hexagonal TbHTe (space group P-6m2, No. 187); HSE06 (remark: 4f levels left out); calculated energy band gap: 2.24 eV